* In2GaP2As [Cm], neutral In-on-Ga antisite (next to 1 As and 3 P), 36-atom cell, from the pure elements: HSE06 hybrid DFT (remark: doubtful: it includes the strain energy of another functional's geometry) defect formation energy 0.20 eV
* KAuCl4 [P21/c], neutral Au vacancy (site 2 of 2), 24-atom cell, from the pure elements: r2SCAN meta-GGA (remark: doubtful) defect formation energy 3.24 eV
* inverse perovskite rubidium auride oxide, neutral interstitial Ar atom, 40-atom cell, from the pure elements: r2SCAN+D3(BJ) defect formation energy 0.70 eV
* CuGaCl$_2$I$_2$ [P1], neutral vacancy on the Cu sublattice, 36-atom cell, from the pure elements: r2SCAN meta-GGA defect formation energy 0.54 eV